[PBEsol+DMFT] BaFe2Si2 (I4/mmm): largest long-lived d-shell local moment in the paramagnetic state = 0.406 μB, largest instantaneous d-electron local moment = 1.718 μB, quasiparticle mass enhancement = 1.528
[r2SCAN+D3(BJ)] MoSSe (Pnnm): average volume per atom = 19.2 Å^3/atom
[MS-B86bl] CaZn2AlSi (I-4m2), neutral Zn on the Al site (Zn_Al), 25-atom cell, from the pure elements (remark: doubtful: it includes the strain energy of another functional's geometry): defect formation enthalpy ΔH_f = 0.05 eV
[DFT-r2SCAN] Ta8Pt (I4/mmm), (100) face, 14.4 Å film: density of states within about 0.2 eV of the Fermi energy = 0.871 states/eV per atom
[PET-OMat-S (machine-learned potential)] Nb3VMo2Si2 (Pmm2): isotropic shear modulus μ (Hill approximation) = 93.65 GPa, VRH-averaged elastic modulus E = 241.3 GPa, max. Γ phonon freq. (computed cell) = 326.5 cm^-1, ΔE_mix vs. P42/mmc V2MoSi and P42/mmc Nb2MoSi = 19.72 meV per atom, Poisson's ratio (Hill) = 0.288, longitudinal sound speed in the polycrystalline material = 6.386 km/s
[DFT-r2SCAN] BaTi4O6 (P4/mmm), neutral Ti vacancy defect (v_Ti) (5-fold site), 33-atom cell: mean radial displacement of the defect's first coordination shell (positive outward) = 0.190 angstrom, maximum host-atom displacement = 0.297 angstrom
[DFT (LDA)] Sc5Ge3 (Fmmm), neutral Sc vacancy defect (v_Sc) (11-fold site), 32-atom cell, Ge-rich (remark: doubtful: it includes the strain energy of another functional's geometry): defect formation enthalpy ΔH_f = 1.15 eV
[optPBE-vdW] BaCd, slab model of the (110) surface, about 9 Å thick, with Y for the outermost Ba: vacuum work function = 3.55 eV